Calculated properties

Compound; Case; Theory; Remark; Bader charge of the reacting O atom at the transition state [e]; Bader charge of the reacting H atom at the transition state [e]; Bader charge of the reacting Ru atom at the transition state [e]; Bader charge of the reacting C atom at the transition state [e]
methylated amorphous SiO₂ with 2.8 Si-CH₃/nm² and 1.4 OH/nm² (model of SiOCH); "reaction O-H* + Ru(tmm)(CO)3 → O-Ru(CO)3(tmm·H)* (Ru(tmm)(CO)3 = tricarbonyl(trimethylenemethane)ruthenium) at a full inhibitor layer of (3-aminopropyl)triethoxysilane (bound by APTES + H* → SiC7H18NO2* + C2H6O; 0.7 per nm²), A = 1.45 nm² per cell"; r2SCAN+rVV10; "one patch of a glass that a learned potential made; the slab may have a lower form"; -1.47; 0.60; 0.95; -0.15